compound	space group	method	result
CoPd5	Cmmm	DFT (LDA)	density of states within about 0.2 eV of the Fermi energy 1.441 states/eV per atom; spin polarization P close to the Fermi level -47.94 %; maximum site-projected spin moment 2.005 μ_B
ScAlSi2	P-3m1	r²SCAN-L	density of states within about 0.2 eV of the Fermi energy 0.256 states/eV per atom